First-principles data

Calculations on an O atom (bonded to 2 In, 1 Ga and 1 Zn; 2.94 Å from the defect) at an O vacancy (charge +2; the missing O was bonded to 1 Ga and 2 Zn; nearest metals Zn at 2.4 Å, Ga at 2.5 Å, Zn at 2.7 Å, Zn at 3.0 Å and Zn at 3.4 Å) in amorphous indium gallium zinc oxide with an atomic ratio of In:Ga:Zn = 5:1:3 with r²SCAN (remark: not checked against measurements; a learned potential made the glass; includes a lasting rearrangement of the glass; without the cell's charged background, about 0.2 eV higher per unit of positive charge; with the core hole its sign may differ) yield an initial-state O 1s core-level binding energy shift relative to the O average in the defect-free film of 0.75 eV and an O 1s binding energy shift without final-state effects, relative to the same atom in the absence of the defect of 0.38 eV.